formula  symmetry  method  remark  formation energy from the elements [eV per atom]
CdHg2ZnS4  R3m  PET-OMat-S (machine-learned potential)  -  -0.40
ordered NaCuSe0.5Te0.5  P-6m2, hexagonal  PET-MAD-S 1.6 (machine-learned potential)  -  -0.66
Hf2TiSeS5  P1  r²SCAN+D3(BJ)  -  -1.72
InPbI2Br  Cm, monoclinic  r2SCAN  -  -0.87
vanadium chromium boride (VCr3B8)  P6/mmm, hexagonal  MACE-MPA-0 (machine-learned potential)  -  -0.47
intermetallic AgLaPtAu  R3m, rhombohedral  revTPSS  -  -0.53
intermetallic Sc2AgCu  Cmcm, orthorhombic  HSE06  -  -0.27
intermetallic Hf7Ir  I4/mmm, tetragonal  LDA  doubtful: it includes the strain energy of another functional's geometry  -0.13